Calculated properties

## α-In2Se3 bilayer with inward-facing fourfold-coordinated sides along the AcBbA BcCaB → AcBbA CaAbC sliding path, anion sites in capitals, lowest plane first, at a biaxial strain of +1%
HSE06-D3(BJ) on r²SCAN+rVV10 geometries results
remark: not checked against measurements; a layer's own planes slip at some shifts, so it may keep its form only by symmetry
change in the vacuum-to-vacuum electric potential difference, top minus bottom: -12.5 mV
out-of-plane 2D switchable polarisation (magnitude of ΔPz/2): 0.055 pC/m